Computed values

Ni2CuSn (Amm2)
functional: vdW-DF-cx
remark: doubtful: it includes the strain energy of another functional's geometry
formation energy: -0.09 eV per atom